First-principles data

Y11ErO18 (yttrium erbium oxide) (P31m) by PBEsol → theoretical E_gap (HOMO-LUMO) 0.771 eV
stannite Ag2CdGeSe4 (I-42m) by rev-vdW-DF2 → theoretical E_gap (HOMO-LUMO) 0.000 eV
Sc3PdAg3O8 (scandium palladium silver oxide) (C2/m), neutral scandium-on-silver antisite defect (site 2 of 2), 30-atom simulation cell by HSE06 → theoretical E_gap (HOMO-LUMO) 0.299 eV
Al2In2AsSb3 (C2), lead replacing indium, site fraction 1/8 by r2SCAN+rVV10+SOC → theoretical E_gap (HOMO-LUMO) 0.000 eV
AlB2P2As (P2_1), neutral arsenic-on-phosphorus antisite defect (next to 4 B), 48-atom simulation cell by PBEsol → theoretical E_gap (HOMO-LUMO) 0.070 eV
ordered InP0.5As0.5 (Cm), iron replacing indium (site 1 of 8), site fraction 1/16 by HSE12s → theoretical E_gap (HOMO-LUMO) 0.000 eV, total magnetic moment per cell 3 μB, maximum local spin moment 3.500 μB
HgCu2SiSe2Te2 (Fmm2), neutral mercury-on-silicon antisite defect, 32-atom simulation cell by r2SCAN+D3(BJ)-ATM → theoretical E_gap (HOMO-LUMO) 0.000 eV
AlGa6As4Sb3 (P1), neutral native aluminum interstitial, 28-atom simulation cell by LDA → theoretical E_gap (HOMO-LUMO) 0.000 eV
intermetallic LaCu4In (F-43m), neutral lanthanum-on-copper antisite defect, 24-atom simulation cell by r²SCAN → theoretical E_gap (HOMO-LUMO) 0.000 eV
ordered Cd0.6Hg0.4Te (Cm), chlorine replacing tellurium (next to 4 Cd), site fraction 1/15 by vdW-DF2 → theoretical E_gap (HOMO-LUMO) 0.000 eV
ordered PbS0.625Se0.375 (P-1), bismuth replacing selenium (site 1 of 2), site fraction 1/6 by BEEF-vdW → theoretical E_gap (HOMO-LUMO) 0.000 eV
ordered Sn0.4Si0.6 (I-4m2), boron replacing silicon (site 1 of 3), doped with 16.7% boron by HSE06 → theoretical E_gap (HOMO-LUMO) 0.000 eV
Cd4Hg3Te7 (R3m), Mn substituting for Cd (site 3 of 4), 1 in 12 by GAM → theoretical E_gap (HOMO-LUMO) 0.021 eV
GaIn4PSb4 (Cm), neutral antimony vacancy (site 4 of 4), 30-atom simulation cell by HSE06 → theoretical E_gap (HOMO-LUMO) 0.000 eV
Sn2Ge2Si3 (P1) by vdW-DF2 → theoretical E_gap (HOMO-LUMO) 0.000 eV
HgCuAgGeTe4 (I-4) by mBEEF → theoretical E_gap (HOMO-LUMO) 0.000 eV